Q: What does HSE06-D3(BJ)//r²SCAN+rVV10 give for the reaction O-H* + SiCl4 → O-SiCl3* + HCl on amorphous SiO2 with 4.1 OH per nm² (1.45 nm² cell) (remark: r2SCAN+rVV10 missed its lab check on barriers; one patch of a glass that a learned potential made; the slab has a lower form)?
A: The TS energy relative to separated reactants is 0.51 eV.